DFT results

With PBE0-D3(BJ)/SMD//B3LYP-D4, we obtain for HF-mediated Ga–Sb bond scission in the GaSb model cluster Ga(OH)2(H2O)-SbH2 in water (extra explicit waters: 3, etchant: 1 M, mechanism: direct (no adduct), path: alternative to the lowest found) (remark: this method missed its lab check; the metal has fewer neighbors than in many solids, so may react far more easily than its film; the metal may hold too few waters; ωB97M-V's barriers on metals are below measured ones) a Gibbs energy barrier at 25 °C (largest rise from the reactants or any minimum reached first) of 118.3 kJ/mol.
With r2SCAN ΔSCF on r2SCAN+rVV10 geometries, we obtain for a C atom (bonded to 2 H, O and C) of intact adsorbed EtOH on bare Si(100) slab with p(2×2) dimer buckling (areal coverage of 0.85 per square nanometer) (remark: less sure, as electrons probably drifted into a level that the hole pulls down) a core-level C 1s binding energy (from the vacuum level of the adsorbate-free surface, calibrated to one measured line) of 292.32 eV.
With rev-vdW-DF2//r2SCAN+rVV10, we obtain for the reaction Al(CH3)3(g) + H* → Al(CH3)2* + CH4(g) (exchange with a surface group; the molecule's C atom bonds to the surface group's H atom, and the rest of the molecule stays on the surface) at a surface P atom on H-terminated In0.5Ga0.5P(001)-(2×2) (1.28 nm² periodic cell with one H atom on every dimer) (remark: not checked against measurements; one random arrangement of the alloy) an adsorption energy before reaction (negative if bound) of -1.02 eV, a reaction energy (from the separated reactants to the separated products) of -0.92 eV, a reaction energy (from the separated reactants to the adsorbed products, before desorption) of -1.11 eV and a desorption energy of the gaseous product of 0.19 eV.
With HSE06+rVV10 on r2SCAN+rVV10 geometries, we obtain for Ag adatom on free-standing 1L 1H-MoS2 with one top-face S atom exchanged for O (landing site when arriving from above, periodic 81-atom sheet) a highest filled level relative to the vacuum (on the atom's side) of -4.58 eV and a lowest empty level relative to the vacuum (on the atom's side) of -4.16 eV.
Calculations on aqueous Si–N bond hydrolysis in the silicon nitride model cluster Si(NHSiH3)2(OH)-NHSiH3 with assistance from H2PO4⁻ (extra explicit waters: 3, etchant: 1 M, mechanism: associative) with ωB97M-V/SMD//B3LYP-D4 (remark: this method missed its lab check) yield a Gibbs energy of the reactant complex relative to the separated reactants (25 °C) of 18.7 kJ/mol, a Gibbs energy of the first transition state relative to the separated reactants (Si-O forms, 25 °C) of 75.9 kJ/mol, a Gibbs energy of the first intermediate relative to the separated reactants (adduct, 25 °C) of 62.2 kJ/mol, a Gibbs energy of the second transition state relative to the separated reactants (H transfer, 25 °C) of 63.1 kJ/mol, a Gibbs energy of the second intermediate relative to the separated reactants (adduct, 25 °C) of 35.9 kJ/mol and a Gibbs energy of the product complex relative to the separated reactants (25 °C) of -10.7 kJ/mol.
Calculations on a single Mo adatom on the Co(0001) surface whose outermost layer is one-quarter Pb with RPBE (remark: the same calculation in r2SCAN+rVV10 missed its lab check on metal adatoms; the adatom is metastable, as it's lower once it enters or rearranges the surface; the added element's arrangement is assumed) yield an adsorption energy from the free atom (negative if bound) of -3.349 eV.
Calculations on an In atom (bonded to 5 O; 3.45 Å from the defect) at interstitial H (charge -1; as H on metal; nearest metals Zn at 1.6 Å, Ga at 2.4 Å, Ga at 2.6 Å, Zn at 3.3 Å and Zn at 3.4 Å) in melt-quenched amorphous InGaZnO4 (quench rate 270 K/ps) with HSE06 on r2SCAN geometries (remark: such values missed their lab check, which had only other elements; a learned potential made the glass; usually not the lowest form at this charge; includes a lasting rearrangement of the glass) yield a quadrupole coupling C_Q of ¹¹⁵In of 358 MHz.
Calculations on polar orthorhombic (Pca21) HfO2 with La on 6.25% of the cation sites and F on 3.12% of the anion sites (cell relaxed to zero stress, single Hf30La2O62F2 SQS, all units switched together through Pbcm, oxygen penetrating the cation planes) with r²SCAN (remark: not checked against measurements) yield a switching barrier of 176.8 meV per formula unit, an energy of the reversed state relative to the start, with the dopants left in place of 7.1 meV per formula unit and a spontaneous polarization (half the charge switched along c) of 68.7 μC/cm².
With B2GP-PLYP-D3(BJ)//ωB97X-D3(BJ), we obtain for the gas-phase ion-pair formation e⁻ + CH2OMe → OCH3⁺ (rearranged) + CH2⁻ + e⁻ (parent molecule: methoxymethyl radical) (remark: not checked against measurements) a thermochemical threshold energy at 0 K of 10.74 eV.
With ωB97M-V//ωB97X-D3(BJ), we obtain for gaseous [GaH3]2 (name: gallium trihydride dimer) a change in the cation's energy on relaxing from the neutral's geometry (the cation is in loosely held pieces) of -2.09 eV.
Calculations on a N substitutional (N_C) in diamond (C) (N_defect = 1e20 cm^-3, charge state -1, free-carrier scattering omitted) with r2SCAN + T-matrix and Boltzmann transport (remark: this method missed its lab check on dopants that give free carriers) yield a lattice thermal conductivity at 300 K (with only the defect's mass change) of 2230 W/(m K) and a lattice thermal conductivity at 300 K (with only the defect's force-constant change) of 952 W/(m K).
With transition-state theory on optB88-vdW//r2SCAN+rVV10, we obtain for tricarbonyl(2,3-dimethylbutadiene)ruthenium adsorbed on hydroxylated (-111) surface of monoclinic ZrO2, with 4.5 bridging OH groups per nm² (in-plane cell area 1.33 nm²) (remark: not checked against measurements) a Arrhenius activation energy of molecular desorption (250 °C) of 0.89 eV, a log10 of the rate constant of molecular desorption in s⁻¹ (150 °C) of 7.4, a log10 of the rate constant of molecular desorption in s⁻¹ (250 °C) of 9.4, a log10 of the rate constant of molecular desorption in s⁻¹ (350 °C) of 10.8 and a log10 of the rate constant of molecular desorption in s⁻¹ (450 °C) of 11.7.
With PBE0-D3(BJ)//ωB97X-D3(BJ), we obtain for gaseous GaMe2(NHtBu) (name: (tert-butylamido)dimethylgallium) (remark: not checked against measurements; the ion is at best metastable) an adiabatic electron affinity of -0.18 eV and an anion vertical detachment energy of 0.65 eV.
Calculations on CH2CH* → C2H2* + H* on the Al-terminated Al3Ta(110) surface with harmonic transition-state theory on RPBE//rev-vdW-DF2 yield a log10 of the forward rate constant in s⁻¹ (200 °C) of 0.8, a log10 of the forward rate constant in s⁻¹ (300 °C) of 2.8, a log10 of the forward rate constant in s⁻¹ (400 °C) of 4.3 and a log10 of the backward rate constant in s⁻¹ (300 °C, per site at unit coverages) of 9.2.
With r2SCAN+rVV10, we obtain for the reaction AlEt3 → AlEt2* + Et* (AlEt3 = triethylaluminium) at a full inhibitor layer of (dimethylamino)trimethylsilane (bound by SiMe3(NMe2) → SiC5H14N* + ½ H2; 2.0 per nm²), less one molecule per cell, on bare Mo(110) (1.54 nm² cell) (remark: not checked against measurements) a transition-state energy (relative to the separated reactants) of -2.24 eV, an activation barrier (from the adsorbed state) of 0.31 eV, a shift of the transition-state energy by the inhibitor (inhibited less uninhibited surface, each at its best site) of 0.26 eV and a reaction energy (from the separated reactants to the adsorbed products) of -2.94 eV.
With ωB97M-V//ωB97X-D3(BJ), we obtain for InBrI⁺ → InBr⁺ + I (gas phase) (remark: not checked against measurements) a dissociation energy at 0 K of 2.46 eV.